We ran r2SCAN meta-GGA on SnAlTi4N2 [P-6m2] and found that its principal component of the electric field gradient at the nitrogen site is 0.10 ×10²¹ V/m², its EFG asymmetry parameter η at the N site is 0.00, its magnitude of the N quadrupole coupling constant is 0.051 MHz and its highest nuclear quadrupole resonance frequency of nitrogen is 0.039 MHz. We ran r2SCAN meta-GGA on SnLi4Sb2 [R-3m] and found that its effective mass of electrons in the (001) plane is 0.23 m0 and its effective electron mass in the c direction is 0.26 m0. We ran r²SCAN+SOC on KBrO3 [R3m] and found that its valence-band spin splitting is 5 meV, its valence-band linear Rashba/Dresselhaus spin-splitting coefficient is 0.09 eV Å, its spin-splitting energy ΔE (CB) is 5 meV and its conduction band spin splitting parameter αc is 0.16 eV Å. We ran r2SCAN meta-GGA on Zr4Al2CN [P-3m1] and found that its principal component of the electric field gradient at the nitrogen site is -0.31 ×10²¹ V/m², its EFG asymmetry parameter η at the N site is 0.00, its magnitude of the N quadrupole coupling constant is 0.155 MHz and its highest nuclear quadrupole resonance frequency of nitrogen is 0.116 MHz. We ran r2SCAN meta-GGA on BiAg2Pd [F-43m] and found that its bulk modulus B is 99 GPa. We ran r²SCAN+U on Mn3CaRb4F12 [Im-3m] and found that its cell volume per atom is 15.8 Å³ per atom. We ran r2SCAN meta-GGA on Cu3Pt4Hf [I4/mmm] and found that its average Bader volume of Hf is 11.3 Å3, its average Bader volume of Pt is 18.1 Å3 and its average Bader volume of Cu is 10.7 Å3. We ran r²SCAN+rVV10 on Be2TlLiCl6 [C2/c] and found that its 6s orbital population per Tl atom (occupied states) is 2.0, its occupied Tl 6s band center relative to the valence band maximum is -2.59 eV, its 6p orbital population per Tl atom (occupied states) is 0.7, its 3p orbital population per Cl atom (occupied states) is 5.4 and its occupied Cl 3p band center relative to the valence band maximum is -2.05 eV. We ran r2SCAN meta-GGA on Al2ZnBa [R-3m] (remark: metallic, and in good metals electrons carry most of the heat) and found that its bulk-to-shear modulus ratio is 1.47, its longitudinal acoustic velocity is 4.45 km s⁻¹, its transverse acoustic velocity is 2.65 km s⁻¹, its Debye velocity is 2.94 km s⁻¹, its Debye temperature is 294 K and its amorphous limit of the lattice thermal conductivity is 0.62 W m-1 K-1. When SnNpKCl6 [P-31c] is calculated with r²SCAN+U, the total magnetic moment per atom is 0.44 μB per atom. We ran r2SCAN meta-GGA on Ga2Ag2La [P4/nmm] and found that its principal component of the electric field gradient at the lanthanum site is 5.07 ×10²¹ V/m², its EFG asymmetry parameter η at the La site is 0.00, its magnitude of the La quadrupole coupling constant is 25.3 MHz and its highest nuclear quadrupole resonance frequency of lanthanum is 5.42 MHz. We ran r2SCAN meta-GGA on MoNb5Ta2 [I4/mmm] and found that its elastic stiffness C11 is 235 GPa, its elastic stiffness C12 is 192 GPa, its elastic stiffness C13 is 149 GPa, its elastic stiffness C33 is 276 GPa, its elastic stiffness C44 is 14.1 GPa and its elastic stiffness C66 is 60.5 GPa. We ran r2SCAN meta-GGA on ZrNiPdAl [P-3m1] and found that its mean interband ε″ (800–2500 nm) is 27. When Ga3CoY4 [Pmm2] is calculated with r2SCAN meta-GGA, the net magnetization is 0.064 T and the P(EF) is 10 %. When AlHf2C [R-3m] is calculated with r2SCAN meta-GGA, the real part of the dielectric function at 633 nm is 5.9 and the ε″(633 nm) is 19. We ran r²SCAN+rVV10 on CuInNpSe3 [Cmcm] and found that its hole effective mass along the b axis is 0.53 m0, its hole effective mass along the a axis is 0.80 m0 and its hole effective mass along the c axis is 1.2 m0. When Al4AuPdCa2 [Amm2] is calculated with r2SCAN meta-GGA, the mean Bader effective charge QB of Ca is 1.37 e, the mean Bader effective charge QB of Pd is -3.01 e, the mean Bader effective charge QB of Au is -3.28 e and the mean Bader effective charge QB of Al is 0.89 e. When SnFe4Ti [F-43m] is calculated with r2SCAN meta-GGA, the L* is 79, the CIE 1976 a* coordinate is 1, the CIELAB b* is 0.00 and the C* value in CIELAB color space is 1. When Zn2IrMg3 [P2/m] is calculated with r2SCAN meta-GGA, the nearest-neighbour Mg–Ir distance is 2.70 Å and the nearest-neighbour Mg–Zn distance is 2.71 Å. When PbRbCsBr4 [I4mm] is calculated with r²SCAN+rVV10 shifted to the HSE06 gap, the direct absorption edge (α = 1 μm⁻¹) is 2.78 eV, the calculated absorption onset energy minus bandgap is 0.00 eV, the direct absorption edge (α = 10 μm⁻¹) is 3.39 eV, the 589 nm absorption coefficient due to k-conserving transitions is 0.00 per μm and the limiting efficiency of a 0.5-micrometre-thick solar cell based on the direct absorption spectrum is 7.3 %. When CaMg3Rh4 [P4/mmm] is calculated with r2SCAN meta-GGA, the L* is 79, the CIE 1976 a* coordinate is 1, the CIELAB b* is 3 and the C* value in CIELAB color space is 3. We ran r2SCAN meta-GGA on PtHfCa [P4/nmm] and found that its ħω_p is 3.55 eV, its root mean square (RMS) electron velocity on the Fermi surface is 4.03 ×10⁵ m/s, its ρ0λ product is 17.3 ×10⁻¹⁶ Ω m², its lowest plasma frequency ωp is 2.09 eV, its ħω_p (max) is 4.09 eV and its ρλ along the most favorable axis is 13.1 ×10⁻¹⁶ Ω m². We ran r2SCAN meta-GGA on GaCoMnCr [F-43m] and found that its elastic stiffness C11 is 172 GPa, its elastic stiffness C12 is 101 GPa and its elastic stiffness C44 is 120 GPa. We ran r²SCAN+rVV10 on C14H12Br2N8O4Pd [P-1] and found that its effective mass of holes at an angle of 13° to [1−10] is 45 m0.